Formula, Case, Method, Remark, Harmonic vibrational wavenumber ν̃ [cm⁻¹]
amorphous SiO2 with 4.1 OH per nm², "band of the O-H stretch of weakly hydrogen-bonded OH bonded to Si (one mode per cell) at the reacting site before the step O-H* + (O)2MoCl3* → (O)3MoCl2* + HCl (earlier: MoCl5 binds at O-H and loses Cl as HCl, then the grafted group loses Cl as HCl to another O-H), 1.5 nm² cell", rev-vdW-DF2, "such values missed their lab check in r2SCAN+rVV10; one small patch, and a learned potential made the glass", 3647